Within r²SCAN, a (0001)-oriented HfTiNbSnB5 surface [P-6m2, hexagonal] is found to have a surface energy of 0.24 J/m2. Within r²SCAN, a (100)-oriented LiLa7Ta7IO32 surface [P1, triclinic] is found to have a surface energy of 0.77 J/m2. Within r2SCAN+rVV10, a (10-11)-oriented Ra2P2S6 surface [R-3m, rhombohedral] (remark: perhaps lowered by a distortion) is found to have a surface energy of 0.31 J/m2. Within r2SCAN+D4, a (100)-oriented GeSeS surface [P-1, triclinic] is found to have a surface energy of 0.11 J/m2. Within r2SCAN+rVV10, a (110)-oriented Ni2Mn2Th5N9 surface [I4/mmm, tetragonal] is found to have a surface energy of 1.54 J/m2. Within r2SCAN+rVV10, the (0001) surface of CsScPt3 [P-3m1] is found to have a surface energy of 0.07 J/m2. a (130)-oriented KMoReO7 surface [Cmc21, orthorhombic] was studied in r2SCAN+U+rVV10, where its surface energy equals 0.47 J/m2. a (112)-oriented VGaAl2 surface [I-4m2, tetragonal] was studied in r2SCAN+rVV10, where its surface energy equals 1.79 J/m2. a (310)-oriented Mg2ZnTe3 surface [Cmc21, orthorhombic] was studied in r²SCAN, where its surface energy equals 0.32 J/m2. Within r2SCAN+rVV10, the (010) surface of AgHg2InS4 [Cm] (remark: perhaps lowered by a distortion) is found to have a surface energy of 0.38 J/m2. Within r²SCAN, a (10-11)-oriented Dy15AsO24 surface [R3, rhombohedral] is found to have a surface energy of 1.17 J/m2. a (010)-oriented Ba3SrC6 surface [Cm, monoclinic] was studied in r2SCAN+rVV10, where its surface energy equals 0.93 J/m2. A (110) slab of europium(II) bromide (EuBr2) [Pa-3, cubic] was studied in r2SCAN+rVV10, where its surface energy equals 0.38 J/m2. Within r2SCAN+rVV10, a (041)-oriented PaOI3 surface [Cmcm, orthorhombic] is found to have a surface energy of 0.14 J/m2. Within r²SCAN, the (11-1) surface of Sr2La4Ni7Ru5 [C2/m] (no spin) is found to have a surface energy of 1.09 J/m2. Within r²SCAN, the (20-1) surface of Na12Nb4O15(O2) [Cm] (remark: may be polar) is found to have a surface energy of 0.83 J/m2. Within r²SCAN, a (110)-oriented Ta4O9 surface [C2/c, monoclinic] (remark: may be polar) is found to have a surface energy of 1.28 J/m2. a (100)-oriented Cs2AuH2 surface [Cmce, orthorhombic] was studied in r2SCAN+rVV10, where its surface energy equals 0.12 J/m2. a (11-21)-oriented ScCuSb surface [P63mc, hexagonal] was studied in PBEsol, where its surface energy equals 1.25 J/m2. The (111) surface of AgBiS2 [P4/mmm] was studied in r2SCAN+rVV10 (remark: perhaps lowered by a distortion), where its surface energy equals 0.42 J/m2. Within r²SCAN, a (01-11)-oriented CaYZn17 surface [R3m, rhombohedral] is found to have a surface energy of 1.15 J/m2. Within r²SCAN, a (010) slab of MgNi2O3(O2) [Cmcm, orthorhombic] is found to have a surface energy of 0.42 J/m2. Within r2SCAN+rVV10, the (100) surface of Sr2MgHgP2F2 [P-4m2] is found to have a surface energy of 1.01 J/m2. The (111) surface of Pd3Pb [Pm-3m] was studied in r²SCAN, where its surface energy equals 1.12 J/m2. When SiO2 (amorphous) is measured, the mean surface energy is 0.27 J/m² (surface enthalpy). Within r²SCAN, a (332) slab of silica sodalite (SiO2) is found to have a surface energy of 1.41 J/m2. a (11-1)-oriented TaW3B4 surface [Pm, monoclinic] was studied in PBEsol, where its surface energy equals 3.09 J/m2. A (101) slab of bismuth ferrite (BiFeO3) [Pcca, orthorhombic] was studied in r2SCAN+U, where its surface energy equals 0.75 J/m2. Within r²SCAN, the (20-21) surface of SrPt3Al2 [P6/mmm] is found to have a surface energy of 1.37 J/m2. Within r²SCAN, the (001) surface of Hf2TiAu2B4 [Immm] is found to have a surface energy of 1.67 J/m2. Within r²SCAN, a (10-10)-oriented Ge3Si surface [P3m1, trigonal] (remark: may be polar) is found to have a surface energy of 1.06 J/m2. Within r²SCAN, a (100)-oriented NaCu4Cd2ZnGa4 surface [P4/mbm, tetragonal] is found to have a surface energy of 0.78 J/m2. Within r²SCAN, a (20-1)-oriented FeRh6B3 surface [Cm, monoclinic] is found to have a surface energy of 2.19 J/m2.